{"compound": "CCN adsorbate on NiSi₂(111), Si-terminated", "method": "optB88-vdW//rev-vdW-DF2", "remark": "the same calculation in rev-vdW-DF2 missed its lab check", "reaction energy to form it from the gases CH₄, NH₃ and H₂ [eV]": 4.47}